We ran DFT-r2SCAN on KCdB3O6 [#15] and found that its elastic modulus c44 is 6.4 GPa, its elastic modulus c55 is 12.1 GPa, its elastic modulus c66 is 18.0 GPa, its elastic modulus c15 is 19.1 GPa, its elastic modulus c25 is 4.4 GPa and its elastic modulus c35 is -2.1 GPa. We ran r²SCAN+rVV10 on BaPTe3 [P21/c] and found that its elastic modulus c11 is 36.2 GPa, its elastic modulus c12 is 21.9 GPa, its elastic modulus c13 is 23.3 GPa, its elastic modulus c22 is 31.7 GPa, its elastic modulus c23 is 21.4 GPa and its elastic modulus c33 is 37.0 GPa. When C6H3B3F9K3 [P-1] is calculated with r²SCAN+rVV10, the elastic modulus c24 is 8.8 GPa, the elastic modulus c25 is 0.0 GPa, the elastic modulus c26 is -1.2 GPa, the elastic modulus c34 is 6.3 GPa, the elastic modulus c35 is -1.6 GPa and the elastic modulus c36 is -5.4 GPa. We ran DFT-r2SCAN on Mg16InAl12 intermetallic [#8] and found that its elastic modulus c46 is -1.4 GPa. We ran DFT-r2SCAN on TiPtZn2 intermetallic [#216] and found that its elastic modulus c11 is 168 GPa, its elastic modulus c12 is 159 GPa and its elastic modulus c44 is 90.0 GPa. We ran DFT-r2SCAN on Zr2Au3Al2 intermetallic [#12] and found that its elastic modulus c44 is 72.1 GPa, its elastic modulus c55 is 58.9 GPa, its elastic modulus c66 is 68.0 GPa, its elastic modulus c15 is 2.9 GPa, its elastic modulus c25 is -4.6 GPa and its elastic modulus c35 is 5.4 GPa. When ZrS2I2 [#2] is calculated with r²SCAN+rVV10, the elastic modulus c24 is -0.4 GPa, the elastic modulus c25 is 1.2 GPa, the elastic modulus c26 is 5.4 GPa, the elastic modulus c34 is -1.0 GPa, the elastic modulus c35 is 1.2 GPa and the elastic modulus c36 is 0.9 GPa. When the calcium platinum silicide Ca3Pt2Si4 [#12] is calculated with DFT-r2SCAN, the elastic modulus c46 is -8.8 GPa.